Computed values

V_O with 2 added H near the a-HfO2/a-SiO2 interface, 0.3 Å into the amorphous HfO2 from interface 1
functional: hybrid DFT (HSE06)
remark: one site in one model; a metastable level; the glass itself may hold the carrier; the passivant doesn't stay bonded at the defect; this method missed its lab check
(+3/+2) charge transition level above the VBM of amorphous HfO2: 0.40 eV

the gas-phase dissociation Se(NEtMe)(OH)⁻ → Se(OH) + NEtMe⁻
functional: ωB97M-V//ωB97X-D3(BJ)
remark: not checked against measurements
0 K dissociation energy: 1.85 eV

amorphous Ga2O3, O atom (bonded to 3 Ga; 3.80 Å from the defect) at an O vacancy holding one H (charge +1; as H on metal; the missing O was bonded to 3 Ga; nearest metals Ga at 1.7 Å, Ga at 2.5 Å, Ga at 2.6 Å, Ga at 3.6 Å and Ga at 3.6 Å)
functional: LAK on r2SCAN geometries
remark: such values missed their lab check; a learned potential made the glass; includes a lasting rearrangement of the glass
¹⁷O C_Q: 3.99 MHz

Al(acac)(CH3)* → Al(CH3)* + acac* on the Al/Co-terminated CoAl(110) surface, acac: acetylacetonate
functional: rev-vdW-DF2
remark: this method puts whole depositions too far uphill; the program warned about an electronic state
ΔE_r (each adsorbed species calculated separately): 0.46 eV

the gas-phase dissociative electron attachment e⁻ + SH(NMe2) → S(NMe2) + H⁻
functional: r2SCAN-D4//ωB97X-D3(BJ)
remark: not checked against measurements
thermochemical threshold E_th(0 K): 2.09 eV

reduced-density amorphous InGaZnO4 (ρ = 4.75 g cm⁻³), Zn atom (neighbours O at 1.89, 1.91 and 2.20 Å; H at 1.65 Å; nearest metal Ga at 2.96 Å; 1.65 Å from the defect) at an O vacancy holding one H (charge +1; as H on metal; the missing O was bonded to 1 In, 1 Ga and 2 Zn; nearest metals Zn at 1.7 Å, Zn at 1.9 Å, Ga at 2.2 Å, In at 2.5 Å and Zn at 3.1 Å)
functional: r2SCAN ΔSCF
remark: not checked against measurements; a learned potential made the glass; without the cell's charged background, about 0.2 eV higher per unit of positive charge
zinc 2p core-level binding energy minus its mean value in the film without defects: 0.39 eV

3C-SiC (F-43m) with Al on 3.7% of the Si sites (1.8×10²¹ cm⁻³), periodic array of neutral dopants, at the undoped r2SCAN lattice, no spin-orbit coupling
functional: HSE06 on r2SCAN geometries
remark: not checked against measurements
Fermi level position below the valence band maximum: 0.203 eV
depth of E_F below the CB edge: 2.314 eV

amorphous In-Ga-Zn oxide (In:Ga:Zn = 1:1:4), In atom (bonded to 5 O; 3.83 Å from the defect) at an O vacancy (charge 0; the missing O was bonded to 1 In, 1 Ga and 1 Zn; nearest metals Ga at 1.4 Å, In at 1.8 Å, Zn at 2.5 Å, In at 3.5 Å and In at 3.5 Å)
functional: LAK on r2SCAN geometries
remark: such values missed their lab check, which had only other elements; a learned potential made the glass
¹¹⁵In NMR quadrupolar coupling parameter C_Q: -128 MHz